DFT results

With DFT-HSE06, we obtain for a neutral vacant vanadium site in tetragonal TaVMoRu (P4mm, tetragonal) (supercell size: 32 atoms, reference: pure elements) (remark: doubtful: it includes the strain energy of another functional's geometry) a defect formation enthalpy ΔHf of 4.16 eV.
With DFT-r2SCAN, we obtain for the monoclinic potassium hexafluoroarsenate(001) surface (C2/m, monoclinic) (4.2 Å slab) a VBM depth below vacuum of 10.01 eV.
Calculations on the tetragonal Cs2PtH4(100) surface (P42/mnm, tetragonal) (9.1 Å slab) with DFT-r2SCAN yield a CBM depth below vacuum of 1.08 eV.
Calculations on Re at the Sn position in chalcopyrite zinc tin arsenide (1 in every 8 substituted) with SCAN+rVV10 yield a total magnetic moment per cell of 0.998 μ_B and a largest on-site spin moment of 0.709 μ_B.
Calculations on the tetragonal HfZrMo(100) surface (I4mm, tetragonal) (5.0 Å slab) with DFT-r2SCAN yield an average nearest-neighbor distance of 2.692 Å, a z_max − z_min of the slab's atomic positions of 3.223 Å and a minimum nearest-neighbour distance of 2.386 Å.
With PET-OMAD-S (machine-learned potential), we obtain for monoclinic La2Y3GaSe4 (Cm, monoclinic) a Hill shear modulus of 29.12 GPa, a polycrystalline Young's modulus (Hill) of 76.83 GPa, a highest Gamma-point phonon wavenumber of the calculated cell of 194.2 cm⁻¹, an excess enthalpy over a mechanical mixture of I4/m La5GaSe4 and I4/m Y5GaSe4 of 20.46 meV atom⁻¹, an isotropic Poisson ratio (VRH) of 0.319 and a longitudinal wave velocity of the polycrystalline aggregate of 4.241 km/s.
With DFT-r2SCAN, we obtain for a neutral Si-on-Zn antisite defect (4-fold site) in trigonal Ca2Zn6Si3 (P31m, trigonal) (supercell size: 33 atoms, reference: pure elements) a defect formation enthalpy ΔHf of 0.35 eV.
With SevenNet-0 (machine-learned potential), we obtain for the triclinic LaCoN3(100) surface (P-1, triclinic) (16.2 Å slab) a surface formation energy of 0.41 J/m^2.
With DFT (LDA), we obtain for SnCl2 (C2/m) a me* of 0.38 mₑ.
Calculations on the (10-10) surface of Mg3Y3PtSi2 (P-62m) (18.6 Å film) with HISS+SOC yield a theoretical E_gap of 0.00 eV.
With DFT (LDA), we obtain for Bi at the Sn position in tetragonal copper cobalt tin selenide (I-42m, tetragonal) (1 in every 4 substituted) (remark: doubtful: the moment doesn't fit the electron count, so bands are partly filled on this k-mesh) a total magnetic moment per cell of 0.726 μ_B and a largest on-site spin moment of 1.426 μ_B.
With DFT-PBEsol, we obtain for Li3LaAgAu3 (Cm) an average volume per atom of 18.4 Å³/atom.
Calculations on hexagonal Ba3SnN (P63/mmc, hexagonal) with r2SCAN-L yield an electronic density of states near the Fermi level (within about 0.2 eV) of 0.989 states/eV per atom.
Calculations on the (110) surface of Zr3Pd2In (P4/mmm) (6.6 Å film) with DFT-PBEsol yield an electronic density of states near the Fermi level (within about 0.2 eV) of 0.907 states/eV per atom.
With DFT-HSE06, we obtain for the (010) surface of AlNbO4 (P21212) (9.9 Å film) a surface formation energy of 1.17 J/m^2.
Calculations on the (001) surface of LiCl (P42/mnm) (11.8 Å film) with DFT-r2SCAN yield a theoretical E_gap of 6.52 eV. Measurements on bulk LiCl (NaCl structure, Fm-3m) find a band gap of 9.4 eV.
Calculations on cubic Mo3Co (Pm-3n, cubic) with GAM yield a net magnetic moment μ of 0.52 μB/atom.
Calculations on Si substituting for Ga (site 1 of 2) in ZnGa4GeN6 (Cm) (1 in 12) with DFT-HSE06 yield a theoretical max. energy gap near EF of 2.403 eV and a theoretical HOMO-LUMO gap of 0.000 eV.
Calculations on tetragonal MnFeCoNi (I-4m2, tetragonal) with DFT-PBEsol yield a lattice parameter a of 3.461 Å and a length of lattice vector c of 6.919 Å.
With MS-B86bl, we obtain for rhombohedral BaSrPtZn (R3m, rhombohedral) an electronic density of states near the Fermi level (within about 0.4 eV) of 0.719 states/eV per atom.
Calculations on the orthorhombic Rb2PdF3Br(110) surface (Amm2, orthorhombic) (9.0 Å slab) with vdW-DF-C09 (remark: doubtful: the cells may differ in a second way, such as a distortion that only some of them made, so their differences needn't come from the stated change) yield a VBM depth below vacuum of 4.64 eV.
Calculations on ScAlN2 (Pmm2) with DFT-r2SCAN yield a theoretical max. energy gap near EF of 1.218 eV and a theoretical HOMO-LUMO gap of 1.218 eV.
With DFT-r2SCAN, we obtain for monoclinic Pd2In2Ga (Cm, monoclinic) an average volume per atom of 18.9 Å³/atom.
Calculations on the (110) surface of Fe5PtPd3Ni (P4mm) (3.7 Å film) with HSE03 yield a theoretical E_gap of 0.00 eV.